Computed values

DFT-r2SCAN predicts that TaWIr2 (#51) has a product of resistivity and electron mean free path along the least favourable axis of 10.7 ×10⁻¹⁶ Ω m². DFT-r2SCAN predicts that VNiIr2 (#123) has a product of resistivity and electron mean free path along the least favourable axis of 9.12 ×10⁻¹⁶ Ω m² and a transport spin polarization P_t of -28 %. DFT-r2SCAN predicts that MnAu8In2 (#71) has a product of resistivity and electron mean free path along the least favourable axis of 12.8 ×10⁻¹⁶ Ω m² and a transport spin polarization P_t of 24 %. DFT-r2SCAN predicts that Ni3RhS6 (#146) has a product of resistivity and electron mean free path along the least favourable axis of 67.0 ×10⁻¹⁶ Ω m² and a transport spin polarization P_t of 96 %.